When the point defect Mn_{Ti} in cubic TiTa6W (#200) (1 in 4) is calculated with r2SCAN+rVV10, the energy of substitution is -0.2 eV.